Calculated properties

| Compound | Case | Method | Remark | Result |
|---|---|---|---|---|
| pristine Ru(0001) | reaction Ru(EtCp)2 → C14H17Ru* + H* (by C-H scission; Ru(EtCp)2 = bis(ethylcyclopentadienyl)ruthenium) at a full inhibitor layer of phenol (bound by phenol → C6H5O* + ½ H2; 2.5 per nm²), less one molecule per cell,, 1.57 nm² cell | rev-vdW-DF2//r2SCAN+rVV10 | not checked against measurements; an unconfirmed saddle | transition-state energy (relative to the separated reactants) 0.05 eV; activation barrier (from the adsorbed state) 0.93 eV; shift of the transition-state energy by the inhibitor (inhibited less uninhibited surface, each at its best site) 1.88 eV |
| pristine W(110) | reaction [C4H9S]* + Mo(C6H6)2 → [C4H9S]Mo(C6H6)* + C6H6 at a full inhibitor layer of butanethiol (bound by BuSH → C4H9S* + ½ H2; 6.1 per nm²), 1.48 nm² cell | rev-vdW-DF2//r2SCAN+rVV10 | not checked against measurements; a structure isn't fully relaxed; from a constrained structure, not a true saddle | transition-state energy (relative to the separated reactants) 9.06 eV |
| a-HfO$_{2}$ slab with 6.7 surface OH per nm² | reaction [C3H3N2]H* + Hf(NMe2)4 → [C3H3N2]Hf(NMe2)3* + HNMe2 (Hf(NMe2)4 = tetrakis(dimethylamido)hafnium) at a full inhibitor layer of imidazole (bound by imidazole + OH* → C3H3N2* + H2O; 3.3 per nm²), 1.19 nm² cell | ωB97M-V//r2SCAN+rVV10 | not checked against measurements; one patch of a glass that a learned potential made | transition-state energy (relative to the separated reactants) -1.00 eV; reaction energy (from the separated reactants to the adsorbed products) -2.09 eV; reaction energy (from the separated reactants to the separated products) -1.29 eV |
| bare (100) face of TiN | reaction Mo(cht)(CO)3 → Mo(cht)(CO)2* + CO* (Mo(cht)(CO)3 = tricarbonyl(cycloheptatriene)molybdenum) at a full inhibitor layer of pyridine (bound by pyridine → C5H4N* + ½ H2; 4.5 per nm²), 1.78 nm² cell | rev-vdW-DF2//r2SCAN+rVV10 | not checked against measurements; from a constrained structure, not a true saddle | transition-state energy (relative to the separated reactants) 6.57 eV; shift of the transition-state energy by the inhibitor (inhibited less uninhibited surface, each at its best site) 7.15 eV |
| pristine Cu(111) | reaction Ru(EtCp)2 → Ru(EtCp)* + EtCp* (Ru(EtCp)2 = bis(ethylcyclopentadienyl)ruthenium) at a full inhibitor layer of (dimethylamino)dimethyl(octyl)silane (bound by SiMe2(nOct)(NMe2) → SiC12H28N* + ½ H2; 1.3 per nm²), 1.48 nm² cell | optB88-vdW//r2SCAN+rVV10 | not checked against measurements; a surface atom is drawn up, over an unknown barrier; from a constrained structure, not a true saddle | transition-state energy (relative to the separated reactants) 2.49 eV; activation barrier (from the adsorbed state) 3.46 eV |